## monolayer AlInSeTe2 in the α-In2Se3 structure (bottom to top: Te-Al-Se-In-Te), relaxed starting from the polar arrangement, bottom metal 4-fold, top metal 6-fold coordinated
r²SCAN+rVV10 results
remark: not checked against measurements
Al–Se distance, CN(Al) = 4: 2.31 angstrom
Al–Te distance, CN(Al) = 4: 2.69 angstrom
In–Te distance, CN(In) = 6: 2.84 angstrom
In–Se distance, CN(In) = 6: 2.93 angstrom